[DFT-PBEsol] polar Pca2₁ phase of Hf0.5Zr0.5O2 with 3.12 cat.% La and 3.12 cat.% Ta, stress-free, one Hf15Zr15LaTaO64 SQS, homogeneous ferroelectric reversal along the tetragonal-mediated path (remark: not checked against measurements): ferroelectric switching barrier = 53.6 meV per formula unit, total energy change on polarization reversal with the dopant configuration frozen = -2.8 meV per formula unit, ½ΔP on switching, c-axis component = 53.3 μC/cm2
[r2SCAN-D4//ωB97X-D3(BJ)] gaseous MoCl2(CO)⁺, quartet, cation of: carbonyldichloromolybdenum (remark: the doublet is spin-contaminated, so the true gap may differ much): E_elec(S = 1/2) − E_elec(S = 3/2) = 0.26 eV
[HSE06-D3(BJ)//r2SCAN+rVV10] clean (010)-oriented β-Ga2O3 slab, reaction Ga* + NbCl5(g) → [1 Nb in Ga's place, with 2 Cl adsorbed]* + GaCl3(g) at a top Ga atom (originally bonded to 3 O), lateral cell area of 1.37 nm² (remark: not checked against measurements; the surface is metastable, as it has a lower form): reaction energy ΔE of the surface conversion = -4.80 eV
[rev-vdW-DF2] surface reaction CNH2_ads → NH2_ads + C_ads on Si-terminated WSi2(112) in the tetragonal phase (remark: not checked against measurements; the surface itself rearranges): ΔE_rxn (species adsorbed separately) = -0.51 eV
[LAK on r2SCAN geometries] amorphous In-Ga-Zn oxide (In:Ga:Zn = 1:2:1), O atom (bonded to 2 In and 2 Ga; 3.93 Å from the defect) at an O vacancy (charge 0; the missing O was bonded to 1 In, 2 Ga and 1 Zn; nearest metals Ga at 1.6 Å, In at 1.7 Å, Ga at 2.5 Å, Zn at 2.6 Å and In at 3.8 Å) (remark: such values missed their lab check; a learned potential made the glass; the sign means little, as η is near 1): ¹⁷O NMR quadrupolar coupling parameter C_Q = -2.20 MHz
[r2SCAN with spin–orbit coupling + Boltzmann transport with a constant mean free path] Li2MgPb (Fm-3m), r²SCAN geometry (remark: the same calculation in r2SCAN missed its lab check; the mean Hall coefficient's sign depends on the scattering that is assumed): ordinary RH at 295 K (low-field limit, negative if electron-like) = -0.680 ×10⁻¹⁰ m³/C
[DFT (r2SCAN)] asymmetric 68° grain boundary in hexagonal close-packed ruthenium with boundary planes (-2 1 1 3)/(-2 1 1 -8): largest interstitial site radius, center to nearest nucleus = 2.21 angstrom
[hybrid DFT (HSE06)] Zr_Mo in free-standing monolayer 2H-MoTe2 (remark: such sites, shapes and spins missed their lab check): nearest-neighbor distance of the Zr atom (to Te) in the +1 charge state = 2.84 angstrom, Zr Bader charge, charge state +1 = 1.63 e, nearest-neighbor distance of the Zr atom (to Te) in the 0 charge state = 2.83 angstrom, Zr Bader charge, charge state 0 = 1.62 e, total spin moment, charge state -1 = 1 μ_B, nearest-neighbor distance of the Zr atom (to Te) in the -1 charge state = 2.81 angstrom
[LAK on r2SCAN geometries] non-crystalline InGaZnO4 formed by cooling at 270 kelvin per picosecond, O atom (bonded to 1 Ga and 2 Zn; to 1 Ga and 3 Zn without the defect; 3.72 Å from the defect) at interstitial H (charge -1; as a hydroxyl; nearest metals Zn at 2.1 Å, Ga at 2.3 Å, Ga at 2.5 Å, In at 2.9 Å and In at 3.2 Å) (remark: such values missed their lab check; a learned potential made the glass; metals trap two of the electrons, and in HSE06 such forms are almost never as stable as charge +1; includes a lasting rearrangement of the glass): ¹⁷O NMR quadrupolar coupling parameter C_Q = 4.33 MHz
[r2SCAN+rVV10] Pca2₁ Hf0.5Zr0.5O2 with 6.25% Ga on cation sites, compensated by vacancies on 1.56% of O sites, (001) film with εxx = εyy = 0% in the film plane, one Hf15Zr15Ga2O63 SQS supercell, homogeneous reversal, former spacer layers carrying the polarization afterwards and former polar layers acting as spacers: volume per cation at the transition state = 33.38 Å3, computed Eg (at the transition state) = 4.09 eV
[r2SCAN on r2SCAN+rVV10 geometries] clean C54-TiSi2(001) slab, surface Ti atom (bonded to 8 Si, and to Cl of the adsorbate; 0.1 Å above the adsorbate-free surface's top heavy atom; one of 2 alike) beside intact adsorbed ZrCl4, surface concentration Γ = 0.64 nm⁻² (remark: the thin slab distorts; the surface is metastable, as it has a lower form; partly dissociated, with a bond stretched by over 18%): Bader charge on Ti in the ground state = 1.32 e, Bader charge on Ti in the core-hole state, including the charge of the hole = 0.93 e
[ωB97M-V//PBE0-D3(BJ)] the gas-phase reaction VCl3(NHMe) → VCl3 + NHMe (remark: not checked against measurements; unsure, as CCSD(T) disagrees): bond dissociation enthalpy at 298 K = 257.2 kJ mol⁻¹, Gibbs free energy of reaction at 298 K and 1 bar = 206 kJ mol⁻¹, Gibbs free energy of reaction at 500 K and 1 bar = 170 kJ mol⁻¹, Gibbs free energy of reaction at 700 K and 1 bar = 134 kJ mol⁻¹
[DFT-PBEsol] TiO2 (anatase, 16 f.u.) with Ti partially replaced by 1 La and 1 Ta, most stable of the configurations tested, unstressed, C2 space group, axes in the ideal anatase setting with a ≤ b (remark: not checked against measurements; includes local shifts around the defects): mean polar off-centring of titanium along the a axis = 0.014 angstrom, average polar shift of Ti in the b direction = 0.014 angstrom, mean Ti polar displacement along the c axis = 0.000 angstrom
[PBEsol (partly with r2SCAN force constants) + T-matrix and Boltzmann transport] cubic diamond (C), Y on a lattice site, neutral charge state, 1 unpaired electron, defect concentration 1 × 10²⁰ cm⁻³, T = 300 K, RTA (remark: the same calculation in r2SCAN missed its lab check; leaves out scattering by the defect's spin or reorientation; from a small supercell, whose images affect the defect strongly; rough, as an atom is too loosely held to be harmonic; rough, as its distortion may be an artifact of one k-point): phonon frequency at 50% cumulative lattice thermal conductivity = 13 THz, Λph at 50% cumulative κph = 94 nm
[r2SCAN+rVV10 with HSE06 band edges] monoclinic As2Te3, Zr dopant on an As site, Wyckoff letter i, multiplicity 4, first shell of 6 Te, mean neighbour distance 2.87 Å, atoms exchanged with the pure elements (remark: not checked against measurements): midgap formation energy = -2.68 eV, most stable charge state with the Fermi level at midgap = 1 e
[rev-vdW-DF2//r2SCAN+rVV10] H-capped silicon (100)-(2×1) surface, one H on each atom of the dimers, reaction MoCp2H2 → MoH(C5H5)2* + H* (opening one of the surface's Si-Si bonds; MoCp2H2 = bis(cyclopentadienyl)dihydridomolybdenum), lateral cell area: 1.18 nm² (remark: not checked against measurements): energy change of reaction from isolated reactants to adsorbed products = -0.49 eV